First-principles data

- α-cristobalite SiO2(101) surface with 4.9 OCH3 groups per nm², etch step (*O)3Si(OCH3) + HF(g) + NH3(g) → (*O)3SiF + CH3OH(g) + NH3(g) (HF replacing OCH3, with NH3 as the proton's relay), 1.63 nm² supercell: RPBE//r²SCAN+rVV10 (remark: r2SCAN+rVV10 missed its lab check on barriers; the saddle covers only part of the step) activation energy from the adsorbed state 0.97 eV, energy of the transition state with respect to the infinitely separated reactants 0.57 eV, reverse activation energy relative to the adsorbed products 1.27 eV, maximum energy increase from any state to any later state along the reaction path, counting desorption 0.97 eV
- H-Si(110) surface with each top Si atom singly terminated, etch step (*Si)(*SiH)2SiF + HF(g) + H2O(g) → (*Si)(*SiH)SiF2 + *SiH2 + H2O(g) (HF breaking the Si-Si chain bond, with H2O as the proton's relay), 1.25 nm² supercell: HSE06-D3(BJ)//r²SCAN+rVV10 (remark: r2SCAN+rVV10 missed its lab check on barriers; a lower path may exist) activation energy from the adsorbed state 2.07 eV, energy of the transition state with respect to the infinitely separated reactants 1.30 eV, reverse activation energy relative to the adsorbed products 1.73 eV